Computed values

crystal	space group	functional	per-atom electron population of the occupied Hf(5d) states	occupied Hf 5d band center relative to the Fermi level [eV]	per-atom electron population of the occupied Sn(5s) states	occupied Sn 5s band center relative to the Fermi level [eV]	per-atom electron population of the occupied Sn(5p) states	occupied Sn 5p band center relative to the Fermi level [eV]
Hf₄Sn₂CN	P-3m1	r2SCAN	2.9	-3.31	1.4	-8.07	2.7	-3.65